Computed values

With GGA-PBEsol, we obtain for a lone Rh ad-atom on Zr(0001) (remark: the adatom is metastable, as it's lower once it enters or rearranges the surface) a shortest distance to an Zr atom at the most stable adsorption site of 2.51 Å, a height h at the preferred adsorption site, above the top atom of the clean surface of 1.68 Å and a magnitude of the Hirshfeld atomic spin population N↑ − N↓ of the adatom at the minimum-energy site of 0.00 Bohr magnetons.